Calculated properties

Ba4Nb3O12Sr in Im-3m, No. 229; r²SCAN; bulk modulus under hydrostatic loading: 143 GPa